- Sr4PdPt (space group I41/amd): r2SCAN (remark: metallic, and in good metals electrons carry most of the heat) B/G 2.61, longitudinal sound velocity v_L 3.07 km s⁻¹, sound velocity v_T (shear mode) 1.55 km s⁻¹, mean sound speed 1.73 km s⁻¹, Debye temperature 160 K, minimum lattice contribution to the thermal conductivity 0.33 W/m·K
- TiNiZnIn (space group F-43m): r2SCAN (remark: metallic, and in good metals electrons carry most of the heat) B/G 3.21, longitudinal sound velocity v_L 4.89 km s⁻¹, sound velocity v_T (shear mode) 2.30 km s⁻¹, mean sound speed 2.58 km s⁻¹, Debye temperature 312 K, minimum lattice contribution to the thermal conductivity 0.87 W/m·K
- trigonal AlCu4GaZr2 (space group #164): r2SCAN (remark: metallic, and in good metals electrons carry most of the heat) B/G 1.98, longitudinal sound velocity v_L 5.67 km s⁻¹, sound velocity v_T (shear mode) 3.11 km s⁻¹, mean sound speed 3.47 km s⁻¹, Debye temperature 417 K, minimum lattice contribution to the thermal conductivity 1.1 W/m·K
- orthorhombic BPtV (space group #63): r2SCAN (remark: metallic, and in good metals electrons carry most of the heat) B/G 2.70, longitudinal sound velocity v_L 5.53 km s⁻¹, sound velocity v_T (shear mode) 2.75 km s⁻¹, mean sound speed 3.09 km s⁻¹, Debye temperature 411 K, minimum lattice contribution to the thermal conductivity 1.2 W/m·K
- Ca5Mn8O13 (space group R3m): r2SCAN+U B/G 2.09, longitudinal sound velocity v_L 7.17 km s⁻¹, sound velocity v_T (shear mode) 3.87 km s⁻¹, mean sound speed 4.32 km s⁻¹, Debye temperature 563 K, minimum lattice contribution to the thermal conductivity 1.6 W/m·K
- double perovskite Ba2ErNbO6: r2SCAN B/G 1.69, longitudinal sound velocity v_L 6.26 km s⁻¹, sound velocity v_T (shear mode) 3.60 km s⁻¹, mean sound speed 4.00 km s⁻¹, Debye temperature 483 K, minimum lattice contribution to the thermal conductivity 1.2 W/m·K
- hexagonal AsC2InNb4 (space group #187): r2SCAN (remark: metallic, and in good metals electrons carry most of the heat) B/G 1.76, longitudinal sound velocity v_L 6.32 km s⁻¹, sound velocity v_T (shear mode) 3.59 km s⁻¹, mean sound speed 3.99 km s⁻¹, Debye temperature 481 K, minimum lattice contribution to the thermal conductivity 1.2 W/m·K
- strontiohurlbutite (Be2O8P2Sr): r2SCAN B/G 1.68, longitudinal sound velocity v_L 6.86 km s⁻¹, sound velocity v_T (shear mode) 3.95 km s⁻¹, mean sound speed 4.39 km s⁻¹, Debye temperature 577 K, minimum lattice contribution to the thermal conductivity 1.6 W/m·K
- monoclinic S5SbSc6 (space group #12): r2SCAN (remark: metallic, and in good metals electrons carry most of the heat) B/G 1.76, longitudinal sound velocity v_L 6.49 km s⁻¹, sound velocity v_T (shear mode) 3.69 km s⁻¹, mean sound speed 4.11 km s⁻¹, Debye temperature 458 K, minimum lattice contribution to the thermal conductivity 1.1 W/m·K
- monoclinic AgAu2RbS2 (space group #12): r2SCAN+rVV10 B/G 2.25, longitudinal sound velocity v_L 2.17 km s⁻¹, sound velocity v_T (shear mode) 1.15 km s⁻¹, mean sound speed 1.28 km s⁻¹, Debye temperature 128 K, minimum lattice contribution to the thermal conductivity 0.28 W/m·K
- rhombohedral Bi4MgRh2 (space group #166): r2SCAN+rVV10 (remark: metallic, and in good metals electrons carry most of the heat) B/G 3.47, longitudinal sound velocity v_L 3.25 km s⁻¹, sound velocity v_T (shear mode) 1.48 km s⁻¹, mean sound speed 1.67 km s⁻¹, Debye temperature 172 K, minimum lattice contribution to the thermal conductivity 0.42 W/m·K
- rhombohedral As3La8STe4 (space group #166): r2SCAN+rVV10 (remark: metallic, and in good metals electrons carry most of the heat) B/G 1.81, longitudinal sound velocity v_L 4.29 km s⁻¹, sound velocity v_T (shear mode) 2.42 km s⁻¹, mean sound speed 2.69 km s⁻¹, Debye temperature 255 K, minimum lattice contribution to the thermal conductivity 0.51 W/m·K
- orthorhombic InMg2N4Sb (space group #31): r2SCAN B/G 2.04, longitudinal sound velocity v_L 6.53 km s⁻¹, sound velocity v_T (shear mode) 3.56 km s⁻¹, mean sound speed 3.97 km s⁻¹, Debye temperature 491 K, minimum lattice contribution to the thermal conductivity 1.3 W/m·K
- orthorhombic FeGaO5Sr2 (space group #36): r2SCAN+U B/G 2.02, longitudinal sound velocity v_L 5.63 km s⁻¹, sound velocity v_T (shear mode) 3.08 km s⁻¹, mean sound speed 3.43 km s⁻¹, Debye temperature 433 K, minimum lattice contribution to the thermal conductivity 1.2 W/m·K
- tetragonal Ca2GaInN2 (space group #99): r2SCAN (remark: metallic, and in good metals electrons carry most of the heat) B/G 1.49, longitudinal sound velocity v_L 5.66 km s⁻¹, sound velocity v_T (shear mode) 3.37 km s⁻¹, mean sound speed 3.73 km s⁻¹, Debye temperature 432 K, minimum lattice contribution to the thermal conductivity 1.0 W/m·K
- cubic Ag3O12Ti4Y (space group #204): r2SCAN (remark: metallic, and in good metals electrons carry most of the heat) B/G 2.37, longitudinal sound velocity v_L 7.44 km s⁻¹, sound velocity v_T (shear mode) 3.87 km s⁻¹, mean sound speed 4.33 km s⁻¹, Debye temperature 580 K, minimum lattice contribution to the thermal conductivity 1.7 W/m·K
- meyerhofferite (CaB3O3(OH)5·H2O): r2SCAN+rVV10 B/G 1.73, longitudinal sound velocity v_L 5.72 km s⁻¹, sound velocity v_T (shear mode) 3.27 km s⁻¹, mean sound speed 3.63 km s⁻¹, Debye temperature 532 K, minimum lattice contribution to the thermal conductivity 1.7 W/m·K
- tetragonal Au2BaF8 (space group #82): r2SCAN B/G 2.90, longitudinal sound velocity v_L 2.33 km s⁻¹, sound velocity v_T (shear mode) 1.13 km s⁻¹, mean sound speed 1.27 km s⁻¹, Debye temperature 149 K, minimum lattice contribution to the thermal conductivity 0.40 W/m·K
- Y2MnNi3Ge4 (space group P-4m2): r2SCAN (remark: metallic, and in good metals electrons carry most of the heat) B/G 2.01, longitudinal sound velocity v_L 5.26 km s⁻¹, sound velocity v_T (shear mode) 2.88 km s⁻¹, mean sound speed 3.21 km s⁻¹, Debye temperature 377 K, minimum lattice contribution to the thermal conductivity 0.96 W/m·K
- orthorhombic O3W (space group #57): r2SCAN B/G 2.26, longitudinal sound velocity v_L 6.09 km s⁻¹, sound velocity v_T (shear mode) 3.22 km s⁻¹, mean sound speed 3.59 km s⁻¹, Debye temperature 444 K, minimum lattice contribution to the thermal conductivity 1.2 W/m·K [observed: O3W (phase not stated): Debye temperature 380 K (1 to 55 K, calorimetric, heat capacity)]
- orthorhombic Na2S (space group #62): r2SCAN B/G 2.15, longitudinal sound velocity v_L 4.96 km s⁻¹, sound velocity v_T (shear mode) 2.66 km s⁻¹, mean sound speed 2.97 km s⁻¹, Debye temperature 319 K, minimum lattice contribution to the thermal conductivity 0.75 W/m·K
- YMg2Ni (space group Cmcm): r2SCAN (remark: metallic, and in good metals electrons carry most of the heat) B/G 2.17, longitudinal sound velocity v_L 5.00 km s⁻¹, sound velocity v_T (shear mode) 2.67 km s⁻¹, mean sound speed 2.98 km s⁻¹, Debye temperature 324 K, minimum lattice contribution to the thermal conductivity 0.76 W/m·K
- orthorhombic Cr3V2W (space group #65): r2SCAN (remark: metallic, and in good metals electrons carry most of the heat) B/G 2.23, longitudinal sound velocity v_L 5.37 km s⁻¹, sound velocity v_T (shear mode) 2.84 km s⁻¹, mean sound speed 3.18 km s⁻¹, Debye temperature 402 K, minimum lattice contribution to the thermal conductivity 1.1 W/m·K
- monoclinic Ni2O14P4Si (space group #15): r2SCAN+U B/G 1.48, longitudinal sound velocity v_L 6.71 km s⁻¹, sound velocity v_T (shear mode) 4.00 km s⁻¹, mean sound speed 4.43 km s⁻¹, Debye temperature 580 K, minimum lattice contribution to the thermal conductivity 1.6 W/m·K
- monoclinic Ag2F8SrTi (space group #10): r2SCAN B/G 2.56, longitudinal sound velocity v_L 3.74 km s⁻¹, sound velocity v_T (shear mode) 1.90 km s⁻¹, mean sound speed 2.13 km s⁻¹, Debye temperature 258 K, minimum lattice contribution to the thermal conductivity 0.69 W/m·K
- triclinic Ga2In5 (space group #2): r2SCAN (remark: metallic, and in good metals electrons carry most of the heat) B/G 4.01, longitudinal sound velocity v_L 2.82 km s⁻¹, sound velocity v_T (shear mode) 1.22 km s⁻¹, mean sound speed 1.38 km s⁻¹, Debye temperature 140 K, minimum lattice contribution to the thermal conductivity 0.34 W/m·K
- cubic EuIrP (space group #198): r2SCAN (remark: metallic, and in good metals electrons carry most of the heat) B/G 3.67, longitudinal sound velocity v_L 3.95 km s⁻¹, sound velocity v_T (shear mode) 1.77 km s⁻¹, mean sound speed 1.99 km s⁻¹, Debye temperature 217 K, minimum lattice contribution to the thermal conductivity 0.56 W/m·K
- TiRh3Zn2 (space group Cmmm): r2SCAN (remark: metallic, and in good metals electrons carry most of the heat) B/G 2.38, longitudinal sound velocity v_L 5.68 km s⁻¹, sound velocity v_T (shear mode) 2.95 km s⁻¹, mean sound speed 3.30 km s⁻¹, Debye temperature 411 K, minimum lattice contribution to the thermal conductivity 1.1 W/m·K
- monoclinic HoLiO12P4 (space group #15): r2SCAN B/G 1.58, longitudinal sound velocity v_L 5.54 km s⁻¹, sound velocity v_T (shear mode) 3.24 km s⁻¹, mean sound speed 3.60 km s⁻¹, Debye temperature 465 K, minimum lattice contribution to the thermal conductivity 1.3 W/m·K
- orthorhombic O13V6 (space group #69): r2SCAN+U (remark: metallic, and in good metals electrons carry most of the heat) B/G 2.69, longitudinal sound velocity v_L 8.27 km s⁻¹, sound velocity v_T (shear mode) 4.12 km s⁻¹, mean sound speed 4.62 km s⁻¹, Debye temperature 612 K, minimum lattice contribution to the thermal conductivity 1.8 W/m·K
- Hf2Pt2InSb (space group I-42d): r2SCAN B/G 2.18, longitudinal sound velocity v_L 4.33 km s⁻¹, sound velocity v_T (shear mode) 2.31 km s⁻¹, mean sound speed 2.58 km s⁻¹, Debye temperature 277 K, minimum lattice contribution to the thermal conductivity 0.65 W/m·K
- trigonal Mg2Rh3Zr (space group #164): r2SCAN B/G 2.13, longitudinal sound velocity v_L 5.54 km s⁻¹, sound velocity v_T (shear mode) 2.97 km s⁻¹, mean sound speed 3.32 km s⁻¹, Debye temperature 395 K, minimum lattice contribution to the thermal conductivity 1.0 W/m·K